Simulation summary

Task: estimate the BLYP result for YCoIn5 (P4/mmm).
Answer: density of states within about 0.2 eV of the Fermi energy 0.450 states/eV per atom

Q: What does LDA give for Nb3TiGe2Sn2 (P3m1)?
A: The density of states within about 0.2 eV of the Fermi energy is 0.483 states/eV per atom.